Al (Fm-3m) by Meep, on r2SCAN => photomask dense-line image contrast 93.9 %, mask ΔBF between two pitches 19.2 nm